Computed values

1. Mg2GeO4 in I4/mmm: GGA-PBEsol computed E_g (direct) 3.117 eV; vs experimental value: Mg2GeO4 (spinel, Fd-3m): optical gap = 5.1 eV (film, spectroscopic ellipsometry)
2. PbCd2SeTe2 in P3m1: DFT-LDA computed band gap E_g 0.6 eV
3. SbAs3Te6 in P21/m: WC computed band gap E_g 0.4 eV
4. C24H18N6 in P-1, +1.2% isotropic strain within the (010) plane: HSE06+D3 computed E_g (direct) 0.625 eV
5. CaMgCu2As2 in P-3m1: r²SCAN onset of the high-absorption region (α ≥ 10/μm) 1.423 eV, reflectance at 589 nm 44.38 %, real refractive index (589 nm) 4.520, extinction coefficient at 589 nm 1.426, real refractive index (193 nm) 1.651, extinction coefficient at 193 nm 2.057
6. FePd2PtNi4 in Pmmm, cell parameters taken from FeCo2PtNi4: HISS near-Fermi-level density of states (DOS, window half-width ≈ 0.2 eV) 0.306 states/eV per atom, spin polarization P close to the Fermi level -26.55 %, max. atomic spin moment m_s 3.603 μ_B
7. Ti2FeIr2PdTl2 in P-4m2: HSE elastic constant C33 276.1 GPa, elastic constant C44 92.36 GPa, Poisson's ratio (Voigt–Reuss–Hill average) 0.323, longitudinal acoustic velocity (polycrystalline average) 4.607 km s⁻¹, isotropic aggregate V_S 2.354 km s⁻¹, θ_D from elastic constants 313.8 K
8. KAuSe2 in P4/mbm: SevenNet-0 (machine-learned potential) elastic constant C44 3.68 GPa, Poisson's ratio (Voigt–Reuss–Hill average) 0.330, longitudinal acoustic velocity (polycrystalline average) 1.903 km s⁻¹, isotropic aggregate V_S 0.959 km s⁻¹, θ_D from elastic constants 104.2 K
9. C2HgN2O2 in Cmce, under 3 GPa pressure: HSE06+D3 longest Hg bond length in the first coordination shell 2.022 Å, volumetric strain -14.09 %
10. SmPtGe in Cmcm: PET-OMat-S (machine-learned potential) G_VRH 37.96 GPa, modulus of elasticity (Hill average) 100.8 GPa, ω_max(Γ) of the simulation cell 216.2 cm^-1, Poisson's ratio (Voigt–Reuss–Hill average) 0.328, longitudinal acoustic velocity (polycrystalline average) 3.673 km s⁻¹, isotropic aggregate V_S 1.858 km s⁻¹
11. V3NbFe2 in P4/mmm: LDA+SOC near-Fermi-level density of states (DOS, window half-width ≈ 0.2 eV) 1.416 states/eV per atom, max. atomic spin moment m_s 0.665 μ_B, largest absolute orbital contribution to an atom's magnetic moment 0.011 μ_B
12. RbKNaBi in P63mc: PET-MAD-S 1.6 (machine-learned potential) bulk modulus K 9 GPa
13. cubic calcium manganite: r²SCAN+rVV10 (remark: not the ground state) cell volume per atom 10 Å^3/atom
14. Hf2NbSe6 in C2/m: HSE06+D3(BJ) (remark: doubtful: it includes the strain energy of another functional's geometry) E_form -1.3 eV/atom
15. CaMgAu4 in F-43m: HSE (remark: doubtful: it includes the strain energy of another functional's geometry) E_form -0.5 eV/atom
16. LiSb3O4Br2 in Amm2, -1% isotropic strain within the (100) plane: HSE CBM effective mass 0.55 m_0
17. In3Ga2As2Sb3 in C2, on the lattice of In3Ga2P2Sb3: HSE computed band gap E_g 0.7 eV
18. NaLiGaSbS4 in P2/m: HSE computed E_g (direct) 1.623 eV, harmonic average of the effective mass of holes over crystal directions 0.509 m_0
19. Ta2Se in P4/nmm, -3% biaxial strain in the (001) plane: r²SCAN+D3(BJ) near-Fermi-level density of states (DOS, window half-width ≈ 0.2 eV) 0.696 states/eV per atom, average in-plane normal stress (+ tensile, − compressive) -11.10 GPa
20. MnAlSi in P4/nmm: GGA-PBEsol lowest ω_opt(Γ) (< 0 if imaginary) 174.1 cm^-1
21. antimony selenobromide (SbSeBr) in P6_3mc: GW (G0W0 from PBE) computed band gap E_g 1.4 eV; vs experimental value: SbSeBr (Pnma): band gap = 1.92 eV (single crystal, photoconductivity spectrum)
22. Ba2PtNiS6 in Fm-3m: WC near-Fermi-level density of states (DOS, window half-width ≈ 0.2 eV) 1.154 states/eV per atom
23. HgPb4SSe4 in R3m: r²SCAN CBM effective mass 0.15 m_0
24. Rb4AuI2Cl in P-1: HSE crystallographic density D_x 3.687 g/cm3, mean distance to the closest neighbouring atom 3.532 Å, unit-cell edge length a 10.16 Å, lattice parameter b 10.18 Å, lattice constant c 10.18 Å
25. Ti2MoRh in Fm-3m: GGA-PBEsol cell volume per atom 15 Å^3/atom
26. Ir7Sn in Fm-3m: HSE cell volume per atom 15 Å^3/atom
27. Ba2PtNiSb2 in P-6m2: MACE-MPA-0 (machine-learned potential) bulk modulus K 50 GPa
28. Ag3Mn3VS8 in R-3m: r²SCAN near-Fermi-level density of states (DOS, window half-width ≈ 0.4 eV) 0.331 states/eV per atom, spin polarization P close to the Fermi level 98.98 %, elastic constant C11 113.0 GPa, elastic constant C12 59.09 GPa, elastic constant C13 54.17 GPa, elastic constant C33 93.21 GPa
29. Fe6C3N2 in R-3m: r²SCAN unit-cell edge length a 3.164 Å, lattice constant c 34.47 Å, crystallographic density D_x 6.655 g/cm3, mean distance to the closest neighbouring atom 1.828 Å, distance from carbon to the closest atom in its first coordination shell 1.828 Å, longest C bond length in the first coordination shell 1.999 Å
30. Hf3CoBi in P2_1/m: r²SCAN cell volume per atom 21 Å^3/atom
31. TiW2O8 in P-3m1, cell parameters taken from ZrW2O8: r²SCAN0 computed E_g (direct) 4.948 eV
32. La3Cr2N6 in I4/mmm, without spin polarization: AM05 near-Fermi-level density of states (DOS, window half-width ≈ 0.4 eV) 0.666 states/eV per atom